First-principles data

crystal & space group & functional & remark & formation energy referenced to the P4/nbm phases of CaMoO4 and MgMoO4 [meV per atom] \\
\hline
tetragonal CaMgMo2O8 & P422, no. 89 & WC & doubtful: the cell and its end members may not have kept one structure & 15.22 \\